Computed values

crystal & symmetry & theory & remark & formation energy from the elements [eV atom⁻¹] \\
\hline
rhombohedral As4Se3 & R-3m, no. 166 & HSE06+D3(BJ) & doubtful: it includes the strain energy of another functional's geometry & 0.0 \\